Calculated properties

formula & space group & case & functional & remark & specific surface energy [J m-2] \\
\hline
Co$_{14}$Mn$_{4}$V(1 0 0) slab & No. 2 & - & r²SCAN & - & 2.62 \\
SnMgAgKO$_{4}$(1 0 0) slab & No. 14 & - & r2SCAN+rVV10 & - & 0.96 \\
α-mercury diiodide(1 1 4) slab & - & - & r2SCAN+rVV10 & - & 0.21 \\
RbLiCuAlSnS5 & P2221 & (201) surface & r²SCAN & - & 0.50 \\
Au$_{2}$PdO$_{4}$(0 1 2) slab & No. 70 & - & r²SCAN & may be polar & 0.94 \\
Zr5Bi3 & P63/mcm & (11-20) surface & r2SCAN+rVV10 & - & 1.23 \\
Pd$_{3}$LaSe$_{4}$(1 1 0) slab & No. 223 & - & r²SCAN & - & 0.68 \\
ZnSc$_{4}$HfAs$_{6}$O$_{24}$(0 1 0) slab & No. 8 & - & r²SCAN & - & 1.55 \\